Simulation summary

prereaction complex for gas-phase formation of Cu(NH2)2Cl from CuCl and N2H4 by oxidative addition (OA), S = 0 by ωB97X-D3(BJ) => S − ΣS(free reactants) at 298 K, 1 bar -135.6 J/(mol K), net charge of the first reactant fragment from Hirshfeld population analysis -0.22 e
m-HfO2, N_i, spin state with total moment 0 μB for defect charge +1 and 1 μB for defect charge 0, metastable form of the defect at charge +1 by HSE06 hybrid DFT (remark: a lower electronic state was found; such values missed their lab check) => Franck–Condon shift dFC in charge state +1, from the geometry of charge state 0 2.13 eV